{"formula": "4H-SiC", "case": "Be at the Si position next to vanadium at the Si position, 4H polytype, charge 0, spin 1/2, on the hexagonal site of Si and the quasi-cubic site of Si, about C1 symmetry, nucleus: C with 3 Si at 1.86 Å, with the most spin", "xc": "DD-PBE0 on HSE06 geometries", "¹³C Fermi contact term a [MHz]": 57.9, "axial component b of the carbon-13 hyperfine tensor (A∥ = a + 2b) [MHz]": 47.4, "Voronoi spin population of the atom [electrons]": 0.510}
{"formula": "C", "sg": "Fd-3m", "case": "Ru on C's site, charge +1, spin 1/2, about D2d symmetry, nucleus: C with 3 C at 1.51 to 1.52 Å and 1 Ru at 1.82 Å, 1.82 Å from the atom with the most spin, mean of 4 alike", "xc": "DD-PBE0 on HSE06 geometries", "¹³C Fermi contact term a [MHz]": -12.9, "axial component b of the carbon-13 hyperfine tensor (A∥ = a + 2b) [MHz]": 1.44, "Voronoi spin population of the atom [electrons]": 0.007}